| formula | symmetry | method | density of states within about 0.2 eV of the Fermi energy [states/eV per atom] |
|---|---|---|---|
| rhombohedral ordered In0.25Ga0.75As0.5Sb0.5 | R3m, rhombohedral | r2SCAN | 0.023 |